First-principles data

| Formula | System | Method | Remark | Weight of Se-centered 4p orbitals in the fragmented anion's excess-electron orbital [%] | Weight of N-centered 2p orbitals in the fragmented anion's excess-electron orbital [%] | rms radius of the added electron's orbital after fragmentation of the anion [angstrom] |
|---|---|---|---|---|---|---|
| gaseous Se(NHMe)(NEtMe) | name: (ethylmethylamido)(methylamido)selenium | ωB97M-V//ωB97X-D3(BJ) | the ion is at best metastable | 76 | 16 | 1.8 |